{"compound": "orthorhombic intermetallic MnRu3", "space_group": "Pmmn", "method": "r2SCAN meta-GGA", "cell volume per atom [Å^3/atom]": 13}
{"compound": "YNp5P6", "space_group": "C2/m", "method": "r2SCAN meta-GGA", "cell volume per atom [Å^3/atom]": 24}
{"compound": "Mg2Ru2Ga", "space_group": "P4/mbm", "method": "r2SCAN meta-GGA", "cell volume per atom [Å^3/atom]": 17}
{"compound": "orthorhombic Sr2Al3Si (strontium aluminum silicide)", "space_group": "Pmm2", "method": "r2SCAN meta-GGA", "cell volume per atom [Å^3/atom]": 27}
{"compound": "La5Si2", "space_group": "C2/c", "method": "r2SCAN meta-GGA", "cell volume per atom [Å^3/atom]": 32}
{"compound": "orthorhombic intermetallic Ti6VIr5", "space_group": "Immm", "method": "r2SCAN meta-GGA", "cell volume per atom [Å^3/atom]": 15}
{"compound": "rhombohedral Th2CP", "space_group": "R-3m", "method": "r2SCAN meta-GGA", "cell volume per atom [Å^3/atom]": 22}
{"compound": "monoclinic Ca7Mg2N6 (calcium magnesium nitride)", "space_group": "C2/m", "method": "r2SCAN meta-GGA", "cell volume per atom [Å^3/atom]": 16}
{"compound": "tetragonal CaY2MgO (calcium yttrium magnesium oxide)", "space_group": "P4/mmm", "method": "r2SCAN meta-GGA", "cell volume per atom [Å^3/atom]": 23}
{"compound": "tetragonal intermetallic Rh2VAl", "space_group": "P4/mmm", "method": "r2SCAN meta-GGA", "cell volume per atom [Å^3/atom]": 13}
{"compound": "rhombohedral Ti3W(PO4)6", "space_group": "R3", "method": "r2SCAN meta-GGA", "cell volume per atom [Å^3/atom]": 14}
{"compound": "Th2Ge", "space_group": "I4/mcm", "method": "r2SCAN meta-GGA", "cell volume per atom [Å^3/atom]": 28}